Copper at an interstitial site (Cu_i) in B-Ta2O5 was studied in r2SCAN meta-GGA (remark: the spin is unsure; a lower state may be missing), where its unpaired electrons (charge +3) equals 2, its unpaired electrons (charge +2) equals 1, its unpaired electrons (charge +1) equals 0.0, its local moment on the Cu atom (charge +3, in its PAW sphere) equals 0.93 μB and its local moment on the Cu atom (charge +2, in its PAW sphere) equals 0.65 μB.